Simulation summary

At the vdW-DF-cx level, Al2InN3 (Imm2) ((010)-plane biaxial strain: +0.5%) shows an energy relative to the unstrained cell of 0.627 meV/atom and a mean in-plane stress, positive in tension of 1.796 GPa.

At the r2SCAN level, B2 CoTi (Pm-3m) shows a volume of 13 Å³/atom.

At the r2SCAN level, Ga3In2N5 (I-4m2) shows an electron effective mass of 0.10 m_e.

According to rVV10, ZrIr2SSe5 (Cm) (at 1.5 GPa) (remark: without LO-TO splitting) has a highest zone-center phonon of 314 cm-1.